Computed values

Calculations on ZnO:Zr (P6_3mc, N_Zr = 8.8×10²⁰ cm⁻³, substitutional on 2.08% of the Zn sublattice) (periodic array of neutral dopants, at the undoped r2SCAN lattice, no spin-orbit coupling) with r²SCAN (remark: the same calculation in HSE06 missed its lab check) yield a computed band-gap change ΔE_g for jellium electron doping of the pure host to the same carrier concentration of -0.037 eV, an optical band gap widening (undoped host, same electron concentration, jellium background) of 1.621 eV, a conductivity effective mass of the undoped host with an equal electron concentration in jellium of 0.522 mₑ and an unscreened plasma energy E_p of the undoped host with an equal conduction-electron density on a uniform positive background of 2.16 eV.
Calculations on 2H-MoTe2 (P63/mmc) substitutionally doped with tantalum to 4.1×10²⁰ cm⁻³ (3.12% of the molybdenum sites) (bulk layered crystal, periodic array of neutral dopants, at the undoped r2SCAN+rVV10 lattice, no spin-orbit coupling) with TASK on r2SCAN+rVV10 geometries (remark: the same calculation in HSE06 missed its lab check) yield a computed bandgap shift of the undoped host with the same number of holes and a uniform compensating background of 0.002 eV.
With TASK on r2SCAN geometries, we obtain for InGaZnO4:Hf (R3m) at a doping concentration of 4.9×10²⁰ cm⁻³ (4% of Ga replaced) (crystal with Ga and Zn in separate layers, periodic array of neutral dopants, at the undoped r2SCAN lattice, no spin-orbit coupling) (remark: the same calculation in HSE06 missed its lab check) a computed band-gap change ΔE_g for jellium electron doping of the pure host to the same carrier concentration of -0.011 eV, an optical band gap widening (undoped host, same electron concentration, jellium background) of 0.714 eV, a conductivity effective mass of the undoped host with an equal electron concentration in jellium of 0.367 mₑ and an unscreened plasma energy E_p of the undoped host with an equal conduction-electron density on a uniform positive background of 1.36 eV.
Calculations on InGaZnO4 (R3m) with Sb on 11.1% of the Zn sites (1.4×10²¹ cm⁻³) (crystal with Ga and Zn in separate layers, periodic array of neutral dopants, at the undoped r2SCAN lattice, no spin-orbit coupling) with r²SCAN (remark: the same calculation in HSE06 missed its lab check) yield a computed band-gap change ΔE_g for jellium electron doping of the pure host to the same carrier concentration of -0.002 eV, an optical band gap widening (undoped host, same electron concentration, jellium background) of 1.355 eV, a conductivity effective mass of the undoped host with an equal electron concentration in jellium of 0.465 mₑ and an unscreened plasma energy E_p of the undoped host with an equal conduction-electron density on a uniform positive background of 2.01 eV.
Calculations on InGaZnO4 (R3m) with La on 25% of the Zn sites (3.1×10²¹ cm⁻³) (crystal with Ga and Zn in separate layers, periodic array of neutral dopants, at the undoped r2SCAN lattice, no spin-orbit coupling) with r²SCAN (remark: the same calculation in HSE06 missed its lab check) yield a computed band-gap change ΔE_g for jellium electron doping of the pure host to the same carrier concentration of -0.003 eV, an optical band gap widening (undoped host, same electron concentration, jellium background) of 1.999 eV, a conductivity effective mass of the undoped host with an equal electron concentration in jellium of 0.656 mₑ and an unscreened plasma energy E_p of the undoped host with an equal conduction-electron density on a uniform positive background of 2.54 eV.
Calculations on heavily doped InAs (F-43m) with 3.7% substitution of As by Se ([Se] = 6.6×10²⁰ cm⁻³) (periodic array of neutral dopants, at the undoped r2SCAN+rVV10 lattice, no spin-orbit coupling) with LAK on r2SCAN geometries (remark: the same calculation in HSE06 missed its lab check) yield a computed band-gap change ΔE_g for jellium electron doping of the pure host to the same carrier concentration of -0.008 eV.
Calculations on the 3C polytype of SiC (F-43m) with antimony substituting for 6.25% of the silicon at a dopant density of 3.0×10²¹ cm⁻³ (periodic array of neutral dopants, at the undoped r2SCAN lattice, no spin-orbit coupling) with HSE06 on r2SCAN geometries (remark: this method missed its lab check) yield a computed band-gap change ΔE_g for jellium electron doping of the pure host to the same carrier concentration of -0.108 eV, a conductivity effective mass of the undoped host with an equal electron concentration in jellium of 0.392 mₑ and an unscreened plasma energy E_p of the undoped host with an equal conduction-electron density on a uniform positive background of 3.26 eV.
With HSE06 on r2SCAN geometries, we obtain for 4H-SiC (P63mc) with Sb on 2.78% of the Si sites (1.3×10²¹ cm⁻³) (periodic array of neutral dopants, site beside 4 C (quasi-cubic), at the undoped r2SCAN lattice, site symmetry 3m, no spin-orbit coupling) (remark: this method missed its lab check; another form is close in energy, and other methods may prefer it) a computed band-gap change ΔE_g for jellium electron doping of the pure host to the same carrier concentration of -0.046 eV, a conductivity effective mass of the undoped host with an equal electron concentration in jellium of 0.427 mₑ and an unscreened plasma energy E_p of the undoped host with an equal conduction-electron density on a uniform positive background of 2.08 eV.